PBEsol gives L10 NiFe (P4/mmm, No. 123) (-1.6% strain applied along the [001] axis) a calculated energy band gap of 0.0 eV.